PBEsol predicts that potassium tellurate(IV) [#9] has a D_calc of 3.599 g/cm3, a mean NN distance of 2.157 Å, an a-axis length of 6.287 Å, a b lattice parameter of 11.70 Å, a c lattice constant of 6.604 Å and a cell angle beta (conventional cell) of 105.4 degrees.

r2SCAN predicts that Sr4O2SBr2 [C2/m] has a D_calc of 3.942 g/cm3, a b lattice parameter of 4.171 Å, a c lattice constant of 7.663 Å, a cell angle beta (conventional cell) of 109.5 degrees and an avg. 1NN shell distance (Sr site) of 2.360 Å.